When Zr2ScRhCu2Al3 (space group Amm2) is calculated with r²SCAN, the average distance d_avg from Sc to the 15 nearest atoms is 3.079 Å.